Computed values

transition-state theory on HSE06-D3(BJ)//r2SCAN+rVV10 gives MoO2Cl2 adsorbed on a full inhibitor layer of acetic acid (bound by AcOH + OH* → C2H3O2* + H2O; 6.7 per nm²) on amorphous HfO2 with 6.7 OH per nm² (1.19 nm² cell) (remark: not checked against measurements; one patch of a glass that a learned potential made; with estimated vibrations) a Arrhenius activation energy of molecular desorption (400 °C) of 1.09 eV, a log10 of the rate constant of molecular desorption in s⁻¹ (250 °C) of 7.4, a log10 of the rate constant of molecular desorption in s⁻¹ (400 °C) of 9.8 and a log10 of the rate constant of molecular desorption in s⁻¹ (550 °C) of 11.3.
RPBE//rev-vdW-DF2 predicts that CH3NC(CH3)NCH2 adsorbed on Ir(111) (remark: the same calculation in rev-vdW-DF2 missed its lab check on binding energies) has a harmonic free energy of adsorption at 10 Pa (200 °C) of -0.07 eV, a harmonic free energy of adsorption at 10 Pa (300 °C) of 0.24 eV and a harmonic free energy of adsorption at 10 Pa (400 °C) of 0.55 eV.
a collision-limit estimate on CCSD(T)//PBE0-D3(BJ) predicts that the gas-phase reaction NiCl2(thf) → NiCl2 + THF (thf: tetrahydrofuran) (remark: not checked against measurements; the program warned about an electronic state) has a log10 of an upper bound on the high-pressure rate constant in s⁻¹ (200 °C) of 3.4, a log10 of an upper bound on the high-pressure rate constant in s⁻¹ (300 °C) of 5.8 and a log10 of an upper bound on the high-pressure rate constant in s⁻¹ (400 °C) of 7.4.
optB88-vdW//r2SCAN+rVV10 predicts that an inhibitor layer of CF3COOH (bound by CF3COOH + OH* → C2O2F3* + H2O) on amorphous Al2O3 with 7.2 OH per nm² (1.11 nm² cell) (remark: r2SCAN+rVV10 missed its lab check on layers' densities and losses; one patch of a glass that a learned potential made; the slab has a lower form) has a reaction energy per added molecule (from 0 to 0.9 per nm²) of -0.95 eV, a reaction energy per added molecule (from 0.9 to 1.8 per nm²) of -0.93 eV, a reaction energy per added molecule (from 1.8 to 2.7 per nm²) of -0.44 eV, a reaction energy per added molecule (from 2.7 to 3.6 per nm²) of -0.31 eV and a reaction energy per added molecule (from 3.6 to 4.5 per nm²) of 0.07 eV.
PBE0-D3(BJ)//ωB97X-D3(BJ) gives the gas-phase dissociative electron attachment e⁻ + Si(OH)3(OMe) → Si(OH)2(OMe) + OH⁻ (remark: not checked against measurements) a thermochemical threshold energy at 0 K of 4.05 eV.
RPBE on r2SCAN geometries gives Mg diffusion by exchange with a vacancy in Al$_{2}$Cu (space group I4/mcm) (Al sublattice, paired with V_Al, rich limits at the elemental references or the onset of spontaneous vacancy formation, other compounds not considered) (remark: the same calculation in r2SCAN missed its lab check; an upper bound; diffusion in real samples may be far faster) an activation energy of diffusion with equilibrium vacancies (Cu-rich) of 1.55 eV and an activation energy of diffusion with equilibrium vacancies (Al-rich) of 1.77 eV.
PBEsol ΔSCF on r2SCAN+rVV10 geometries gives a Cl atom (in BCl2; bonded to B, and to Mo of the surface) of the adsorbed product of the step BCl3 → BCl2* + Cl* on adsorbate-free Mo (110) facet (adsorbate coverage of 0.89 per nm²) (remark: its lab check passed, but had no case like this; the product may have lower forms) a core-level Cl 2p3/2 binding energy (from the Fermi level, calibrated to one measured line) of 199.29 eV.
scalar-relativistic ωB97M-V predicts that a two-atom system of uncharged N and Kr in free space (state: lowest found, energy reference: free atoms) (remark: not checked against measurements) has an interaction energy (0.9 Å apart) of 74.80 eV, an interaction energy (1 Å apart) of 45.33 eV, an interaction energy (1.1 Å apart) of 27.69 eV, an interaction energy (1.2 Å apart) of 17.23 eV, an interaction energy (1.3 Å apart) of 11.04 eV and an interaction energy (1.4 Å apart) of 7.384 eV.
r2SCAN-D4//ωB97X-D3(BJ) gives the gas-phase reaction MoOF4 + SiF(OSiH3)3 → Mo(OSi(OSiH3)3)F5 (second reactant: a molecular model of a fluoride; surface modeled: silica) (remark: not checked against measurements) a reaction enthalpy at 298 K of 12.7 kJ/mol.
r2SCAN+rVV10 gives the reaction Ru(C6H6)(chd) → C12H13Ru* + H* (by C-H scission; Ru(C6H6)(chd) = (benzene)(1,3-cyclohexadiene)ruthenium) at a full inhibitor layer of acetylacetone (enol) (bound by Hacac → C5H7O2* + ½ H2; 2.5 per nm²) on bare (0001) face of ruthenium (1.57 nm² periodic slab model) (remark: not checked against measurements; the inhibitors move aside, over an unknown barrier) a reaction energy (from the separated reactants to the adsorbed products) of 0.20 eV.
HISS gives a near-interface Ga dangling bond with three N back-bonds at Si$_{3}$N$_{4}$ on both polar faces of GaN (depth 0.6 Å in GaN from interface 1, Si$_{3}$N$_{4}$/GaN(0001), Ga face, E$_{F}$ = E$_{VBM}$ of GaN, chemical potential set by molecular H$_{2}$) (remark: one site in one model; not checked against measurements) a formation energy from the H-passivated site (charge +1) of -1.80 eV, a formation energy from the H-passivated site (charge 0) of 1.20 eV and a formation energy from the H-passivated site (charge -1) of 4.86 eV.
B2GP-PLYP-D3(BJ)//ωB97X-D3(BJ) predicts that the fragmentation of an isolated Ir(OAc)$_{3}$ molecule into Ir(OAc)$_{2}$⁻ and OAc upon electron attachment (remark: not checked against measurements) has a thermochemical threshold energy at 0 K of 2.07 eV.